Calculated properties

formula  space group  functional  net magnetization [μB/atom]
LiRuAl2  Fm-3m, cubic  DFT-PBE  0.00
CsAgCl3  I4/mcm  DFT-r2SCAN  0.00
YAuGa  P63/mmc, hexagonal  DFT-r2SCAN  0.00
LaReO4(SO4)  I-4m2, tetragonal  DFT-r2SCAN  0.00
Rh  -  DFT-r2SCAN  0.00
YMgCo3Si  R3, rhombohedral  DFT-r2SCAN  0.64
ScAsS  P4/nmm, tetragonal  DFT-PBE  0.00
Cs2KP  P63/mmc, hexagonal  DFT-r2SCAN  0.00
KAuS2  P4/mbm  r2SCAN+rVV10  0.00
BiScO2Cl2  P4mm  r2SCAN+rVV10  0.00
GeBr3  C2/m, monoclinic  r2SCAN+D4  0.00
KAu2  Fd-3m, cubic  DFT-r2SCAN  0.00
ordered Ge0.5Si1.5Te3  R-3m, rhombohedral  DFT-PBE  0.00
LiLaS2  R-3m  DFT-r2SCAN  0.00
TlLaBr6  R3  DFT-r2SCAN  0.00
Mn5O6(P2O7)  P-1  DFT-r2SCAN  0.00
Rb2Li8Be2O7  Cm, monoclinic  DFT-PBE  0.00
ScMnGa5  P4/mmm, tetragonal  DFT-r2SCAN  0.00
W4O11Cl2  P6mm, hexagonal  DFT-r2SCAN  0.00
Rb3CrO3  P63/mcm  DFT-r2SCAN  0.00
NaAgGa2O4  I-4  r2SCANh  0.00
LiCuZnGa  F-43m  DFT-r2SCAN  0.00
RbCoO2  P212121, orthorhombic  r2SCAN+U  0.00
Ti4MoAl3  I4/mmm, tetragonal  DFT-r2SCAN  0.00